Relaxed structures from a DFT study of N on S's site next to interstitial H in WS2 (P63/mmc); 2H polytype, at the measured lattice

They can include metastable forms, forms that only their symmetry keeps from distorting, and reference structures, such as a clean host or a free molecule. Many lattices were held, and may come from another functional. Learned potentials proposed many of the starting structures, and made any amorphous part.

A supercell with the defect (1 H, 1 N, 47 S and 24 W atoms), relaxed in r2SCAN:
73
Lattice="-9.459 5.4612 0 -9.459 -5.4612 0 3.153 0 12.323" pbc="T T T"
S -3.151 -1.827 1.433
S -7.885 -4.561 1.529
S -12.61 -1.822 1.529
S -9.457 -1.828 1.537
S -6.308 -1.825 1.518
S -14.186 0.899 1.517
S -11.034 0.899 1.517
S -7.877 0.901 1.529
S -4.733 0.903 1.517
S -1.57 0.903 1.517
S -9.453 3.636 1.518
S -6.305 3.633 1.537
W -12.609 1.857 3.05
W -9.462 -3.656 3.095
W -6.299 -3.647 3.084
W -14.183 -0.91 3.094
W -11.036 -0.91 3.094
W -7.872 -0.919 3.095
W -4.689 -0.941 3.052
W -1.611 -0.941 3.052
W -9.46 1.815 3.084
W -6.298 1.806 3.095
W -3.15 1.808 3.082
W -7.888 4.542 3.095
N -3.151 -1.828 4.159
S -6.258 -1.827 4.644
S -14.162 0.942 4.643
S -11.058 0.942 4.643
S -4.705 0.862 4.643
S -1.597 0.862 4.643
S -9.502 3.635 4.644
S -7.878 -4.556 4.655
S -12.61 -1.83 4.653
S -9.458 -1.827 4.658
S -7.883 0.905 4.655
S -6.304 3.634 4.658
H -3.15 -1.83 5.175
S -9.465 -3.634 7.671
S -6.311 -3.634 7.671
S -14.193 -0.903 7.671
S -11.041 -0.903 7.671
S -7.887 -0.904 7.67
S -4.73 -0.906 7.673
S -1.586 -0.906 7.673
S -12.617 1.832 7.673
S -9.464 1.827 7.671
S -6.31 1.827 7.671
S -3.158 1.828 7.671
S -7.888 4.557 7.671
W -7.888 -4.543 9.234
W -12.618 -1.812 9.235
W -9.465 -1.813 9.235
W -6.311 -1.813 9.235
W -3.159 -1.813 9.244
W -14.195 0.919 9.235
W -11.041 0.918 9.235
W -7.888 0.917 9.234
W -4.735 0.918 9.235
W -1.583 0.919 9.235
W -9.465 3.648 9.235
W -6.311 3.648 9.234
S -9.464 -3.633 10.8
S -6.312 -3.634 10.8
S -14.193 -0.903 10.8
S -11.04 -0.903 10.8
S -7.887 -0.903 10.8
S -4.737 -0.902 10.803
S -1.58 -0.901 10.801
S -12.617 1.825 10.803
S -9.463 1.826 10.799
S -6.311 1.828 10.8
S -3.158 1.829 10.801
S -7.886 4.558 10.798

A supercell with the defect (1 H, 1 N, 47 S and 24 W atoms), relaxed in HSE06:
73
Lattice="-9.459 5.4612 0 -9.459 -5.4612 0 3.153 0 12.323" pbc="T T T"
S -3.151 -1.827 1.446
S -7.885 -4.56 1.541
S -12.61 -1.822 1.541
S -9.457 -1.828 1.548
S -6.307 -1.824 1.53
S -14.185 0.9 1.529
S -11.035 0.9 1.529
S -7.877 0.901 1.541
S -4.733 0.902 1.53
S -1.57 0.902 1.53
S -9.454 3.636 1.53
S -6.305 3.633 1.548
W -9.461 -3.655 3.094
W -6.3 -3.646 3.084
W -14.183 -0.91 3.094
W -11.036 -0.91 3.094
W -7.872 -0.918 3.095
W -4.688 -0.942 3.053
W -1.613 -0.942 3.053
W -9.46 1.815 3.084
W -6.299 1.806 3.095
W -3.151 1.808 3.082
W -12.609 1.859 3.051
W -7.888 4.543 3.095
N -3.151 -1.828 4.15
S -7.879 -4.556 4.643
S -12.61 -1.83 4.641
S -9.458 -1.827 4.645
S -6.261 -1.826 4.631
S -14.163 0.941 4.631
S -11.057 0.941 4.631
S -7.883 0.905 4.644
S -4.706 0.864 4.63
S -1.596 0.864 4.63
S -9.501 3.635 4.632
S -6.304 3.635 4.645
H -3.151 -1.829 5.164
S -9.464 -3.634 7.683
S -6.311 -3.634 7.683
S -14.193 -0.903 7.683
S -11.04 -0.903 7.683
S -7.887 -0.904 7.683
S -4.731 -0.906 7.686
S -1.586 -0.906 7.686
S -12.617 1.831 7.686
S -9.464 1.827 7.683
S -6.31 1.827 7.683
S -3.158 1.828 7.683
S -7.888 4.557 7.683
W -7.888 -4.543 9.235
W -12.617 -1.813 9.236
W -9.464 -1.813 9.235
W -6.311 -1.814 9.235
W -3.159 -1.813 9.244
W -14.195 0.918 9.236
W -11.041 0.918 9.235
W -7.888 0.917 9.235
W -4.734 0.918 9.236
W -1.583 0.918 9.235
W -9.465 3.647 9.236
W -6.311 3.648 9.235
S -9.464 -3.634 10.788
S -6.311 -3.634 10.788
S -14.193 -0.903 10.788
S -11.04 -0.903 10.788
S -7.887 -0.904 10.788
S -4.737 -0.902 10.791
S -1.58 -0.901 10.79
S -12.617 1.825 10.791
S -9.463 1.826 10.787
S -6.311 1.828 10.788
S -3.158 1.828 10.789
S -7.886 4.558 10.787

A supercell with the defect (1 H, 1 N, 47 S and 24 W atoms), relaxed in PBEsol:
73
Lattice="-9.459 5.4612 0 -9.459 -5.4612 0 3.153 0 12.323" pbc="T T T"
S -3.151 -1.829 1.431
S -7.884 -4.563 1.527
S -12.609 -1.824 1.527
S -9.456 -1.83 1.534
S -6.308 -1.827 1.516
S -14.186 0.897 1.515
S -11.033 0.897 1.515
S -7.876 0.899 1.527
S -4.732 0.901 1.516
S -1.569 0.9 1.516
S -9.452 3.633 1.516
S -6.304 3.63 1.534
W -12.608 1.855 3.049
W -9.461 -3.658 3.094
W -6.299 -3.649 3.082
W -14.182 -0.912 3.092
W -11.035 -0.912 3.093
W -7.871 -0.921 3.094
W -4.688 -0.944 3.051
W -1.611 -0.944 3.051
W -9.459 1.812 3.083
W -6.298 1.804 3.094
W -3.149 1.806 3.08
W -7.887 4.54 3.094
N -3.15 -1.831 4.155
S -6.26 -1.828 4.642
S -14.162 0.938 4.641
S -11.056 0.937 4.642
S -4.706 0.862 4.641
S -1.595 0.862 4.641
S -9.499 3.633 4.643
S -7.878 -4.559 4.655
S -12.609 -1.833 4.652
S -9.457 -1.829 4.657
S -7.882 0.903 4.655
S -6.303 3.632 4.657
H -3.15 -1.832 5.184
S -9.465 -3.632 7.671
S -6.311 -3.632 7.671
S -14.194 -0.901 7.671
S -11.041 -0.901 7.671
S -7.888 -0.902 7.67
S -4.732 -0.903 7.675
S -1.586 -0.903 7.676
S -12.618 1.834 7.675
S -9.465 1.83 7.671
S -6.311 1.829 7.671
S -3.159 1.83 7.671
S -7.889 4.559 7.671
W -7.889 -4.541 9.235
W -12.619 -1.81 9.236
W -9.466 -1.81 9.236
W -6.313 -1.811 9.236
W -3.16 -1.81 9.246
W -14.196 0.921 9.237
W -11.042 0.92 9.237
W -7.889 0.92 9.235
W -4.736 0.921 9.237
W -1.584 0.921 9.236
W -9.466 3.65 9.237
W -6.312 3.651 9.235
S -9.464 -3.631 10.801
S -6.313 -3.632 10.802
S -14.194 -0.901 10.802
S -11.041 -0.901 10.802
S -7.889 -0.901 10.801
S -4.738 -0.899 10.805
S -1.58 -0.898 10.804
S -12.618 1.827 10.805
S -9.464 1.828 10.801
S -6.312 1.83 10.801
S -3.159 1.831 10.802
S -7.887 4.561 10.801

A supercell with the defect (1 H, 1 N, 47 S and 24 W atoms), relaxed in RPBE:
73
Lattice="-9.459 5.4612 0 -9.459 -5.4612 0 3.153 0 12.323" pbc="T T T"
S -3.151 -1.829 1.422
S -7.885 -4.563 1.512
S -12.61 -1.824 1.512
S -9.456 -1.83 1.519
S -6.309 -1.827 1.501
S -14.186 0.897 1.5
S -11.033 0.897 1.5
S -7.877 0.899 1.512
S -4.733 0.901 1.501
S -1.57 0.901 1.501
S -9.453 3.633 1.501
S -6.305 3.631 1.519
W -9.461 -3.658 3.095
W -6.3 -3.649 3.084
W -14.183 -0.912 3.093
W -11.035 -0.912 3.094
W -7.872 -0.921 3.095
W -4.692 -0.942 3.054
W -1.608 -0.942 3.054
W -9.459 1.812 3.085
W -6.298 1.804 3.095
W -3.15 1.806 3.082
W -12.609 1.851 3.052
W -7.887 4.54 3.095
N -3.151 -1.831 4.175
S -7.879 -4.559 4.672
S -12.61 -1.832 4.669
S -9.458 -1.829 4.674
S -6.261 -1.828 4.661
S -14.163 0.937 4.66
S -11.057 0.937 4.66
S -7.882 0.902 4.672
S -4.707 0.863 4.66
S -1.595 0.863 4.66
S -9.499 3.633 4.661
S -6.304 3.632 4.674
H -3.15 -1.832 5.196
S -9.465 -3.632 7.653
S -6.311 -3.632 7.653
S -14.193 -0.901 7.653
S -11.04 -0.901 7.653
S -7.887 -0.902 7.653
S -4.731 -0.903 7.655
S -1.586 -0.904 7.655
S -12.617 1.834 7.654
S -9.464 1.829 7.653
S -6.31 1.829 7.653
S -3.158 1.83 7.653
S -7.888 4.559 7.653
W -7.888 -4.541 9.234
W -12.618 -1.81 9.235
W -9.465 -1.81 9.235
W -6.311 -1.811 9.234
W -3.16 -1.81 9.242
W -14.195 0.921 9.234
W -11.041 0.921 9.234
W -7.888 0.92 9.234
W -4.735 0.92 9.235
W -1.583 0.921 9.234
W -9.465 3.65 9.234
W -6.311 3.651 9.234
S -9.464 -3.631 10.816
S -6.311 -3.632 10.817
S -14.193 -0.9 10.816
S -11.04 -0.901 10.816
S -7.887 -0.901 10.816
S -4.737 -0.9 10.819
S -1.581 -0.899 10.817
S -12.617 1.827 10.819
S -9.464 1.828 10.815
S -6.311 1.83 10.816
S -3.158 1.831 10.817
S -7.887 4.561 10.815
